Calculated properties

When the decomposition of chemisorbed or physisorbed CH₃CHCH to surface-bound CH₂CHCH and H on Co/Si-terminated CoSi₂(110) is calculated with RPBE//rev-vdW-DF2, the activation energy from the adsorbed reactant is 1.10 eV.
When a nitrogen substitutional on oxygen in corundum-type Ga₂O₃ (direction-averaged, defect charge -1, carrier-phonon scattering not included) is calculated with r²SCAN + T-matrix and Boltzmann transport (remark: this method missed its lab check on dopants that give free carriers; the defect's scattering is probably a little low), the defect concentration at which κ_latt(300 K) is 10% below its defect-free value is 5.2e+20 per cm³.
When shear displacement of 1/3[1̄21̄0] across the (101̄1) slip plane in Zn (P6₃/mmc) is calculated with RPBE on r²SCAN geometries (remark: not checked against measurements), the unstable stacking-fault energy, relaxed only along the normal is 380 mJ/m².
When non-polar orthorhombic (Pbcn) HfO2 with Ce on 6.25% of the cation sites (clamped to the polar phase's (111) plane at +1% biaxial strain, in its own lowest orientation, one quasi-random Hf30Ce2O64 cell) is calculated with DFT-PBEsol (remark: not checked against measurements), the computed bandgap energy (counting any defect levels) is 2.15 eV.
When an O atom (bonded to 2 In and 2 Zn; to 2 In and 1 Zn without the defect; 3.00 Å from the defect) at interstitial H (charge -1; as H on metal; nearest metals In at 1.9 Å, Zn at 2.1 Å, Ga at 2.1 Å, Zn at 2.3 Å and In at 3.1 Å) in glassy InGaZnO₄ is calculated with LAK on r²SCAN geometries (remark: such values missed their lab check; a learned potential made the glass; usually not the lowest form at this charge), the ¹⁷O quadrupolar coupling constant C_Q is 2.48 MHz.
We ran r²SCAN-D4//PBE0-D3(BJ) on the gas-phase reaction ReCp(vtms)(CO)2 → ReCp(CO)2 + SiMe3(vinyl) (vtms: vinyltrimethylsilane) (remark: not checked against measurements) and found that its bond-breaking enthalpy at 298 K is 223.7 kJ/mol.
We ran DFT-r2SCAN on cubic zinc-blende AlN with 25% of the cations substituted by In (fully relaxed Al₃₆In₁₂N₄₈ supercell, one special quasi-random structure) (remark: not checked against measurements) and found that its a-axis lattice parameter is 4.522 Å.
We ran DFT-r2SCAN on Gd,Ce-codoped polar orthorhombic (Pca2_1) Hf₀.₅Zr₀.₅O₂ with Gd on 12.5% and Ce on 6.25% of the cation sites and compensating vacancies on 3.12% of the O sites (zero stress, single Hf₁₃Zr₁₃Gd₄Ce₂O₆₂ SQS, homogeneous polarization switching via Pbcm, O ions crossing the cation planes) (remark: not checked against measurements; the polar phase is strongly distorted; a more distorted form of the stress-free polar phase is lower) and found that its switching barrier E_b is 137.7 meV per formula unit, its relative energy of the reversed state (initial state = 0, dopants not redistributed) is 54.4 meV per formula unit and its ½ΔP on switching, c-axis component is 75.3 μC/cm2.
We ran DFT-PBEsol on La-doped t-ZrO₂ (P42/nmc) with 6.25% cation substitution, 1.56% charge-compensating and 3.12% uncompensated O vacancies per O site (fully relaxed Zr₃₀La₂O₆₁ supercell, one special quasi-random structure) (remark: not checked against measurements) and found that its shortest edge length of the pseudo-cubic unit cell is 5.098 Å, its length of the middle pseudocubic axis is 5.104 Å and its length of the longest pseudocubic cell edge is 5.188 Å.
When interstitial Si in diamond cubic Si (Fd-3m) (charge -1, spin 1/2, about C2v symmetry, nucleus: Si with 4 Si at 2.35 to 2.37 Å, 2.95 Å from the atom with the most spin, mean of 4 alike) is calculated with r²SCAN on HSE06 geometries (remark: probably depends on the cell's size; sensitive to the k-mesh), the integrated spin magnetization in the atom's Voronoi volume is 0.030 electrons.
We ran CCSD(T)//ωB97X-D3(BJ) on the PbH₂ + H⁺ + 2e⁻ channel in the electron ionization of gas-phase PbH₃ (remark: not checked against measurements) and found that its 0 K thermochemical threshold energy is 14.90 eV.
When the reaction MoCp(CO)2(NO)* → Mo(cyclo[CCHCHCHCH])(CO)2(NO)* + H* on Mo(111) is calculated with RPBE//rev-vdW-DF2 (remark: this method puts whole depositions too far uphill), the ΔE_r (each adsorbed species calculated separately) is 0.28 eV.
When an O atom (bonded to 3 In and 1 Zn; 3.71 Å from the defect) at interstitial H (charge -1; as H on metal; nearest metals In at 1.8 Å, Zn at 1.9 Å, In at 2.3 Å, Ga at 2.5 Å and Zn at 3.4 Å) in amorphous mixed oxide of indium, gallium and zinc in the atomic proportions 5:1:3 is calculated with DFT-r2SCAN (remark: such values missed their lab check; a learned potential made the glass; usually not the lowest form at this charge; the sign means little, as η is near 1), the ¹⁷O quadrupolar coupling constant C_Q is 1.54 MHz and the η (EFG) is 0.94.
We ran DFT-r2SCAN on a Zn atom (bonded to 4 O at 1.95 to 2.13 Å) in amorphous In-Zn oxide (In:Zn = 1:2) (defect-free, quenched sample 1) (remark: such values missed their lab check; a learned potential made the glass) and found that its ⁶⁷Zn quadrupole coupling C_Q (eQV_zz/h) is 22.7 MHz and its η (EFG) is 0.77.
We ran PBE0-D3(BJ)//ωB97X-D3(BJ) on the gas-phase dissociation CrO2Me2 → Cr(O)Me2 + O (remark: not checked against measurements; the double hybrid and the other functionals disagree) and found that its BDE(0 K) is 4.67 eV.
When a pair of neutral Ar atoms in vacuum (lowest electronic state found, classical scattering, repulsive part of the potential, vs. center-of-mass energy) is calculated with scalar-relativistic r²SCAN (remark: this method missed its lab check on noble gases' repulsion below 80 eV), the transport cross section at 100 eV is 3.73 Å², the transport cross section at 300 eV is 2.06 Å², the transport cross section at 1000 eV is 0.894 Å² and the transport cross section at 3000 eV is 0.384 Å².